Computed values

amorphous InGaZnO4 with 6.9 OH per nm², surface O atom (bonded to Cl of the adsorbate; accepting an H bond from O; 1.5 Å above the adsorbate-free surface's top heavy atom) beside reacted ClF3 (split into ClF2O (with O from the slab, on In) and F (on In)), coverage 0.86 per nm²
functional: r2SCAN+rVV10
remark: one small patch, and a learned potential made the glass; the surface is metastable, as it has a lower form; other products may be lower
bond length O-Cl (to the adsorbate): 1.52 Å
hydrogen-bond length from H to its acceptor (accepted from O): 1.51 Å